crystal, system, method, remark, out-of-plane IR intensity per cell [km/mol]
"H-saturated Si(100)-2×1 (two H per dimer, one on each Si)", "band of the rock of CH3 bonded to C (mixed with the C-C stretch of CH2 bonded to C and Si; C-C stretch of CH3 bonded to C; the 2nd highest in wavenumber of 3 such; one mode per cell) at the reacting site after the step Si-H* + Si(nPr)Cl3 → Si-Si(nPr)Cl2* + HCl, lateral cell size 1.2 nm²", PBEsol, not checked against measurements; the product may have lower forms, 0.4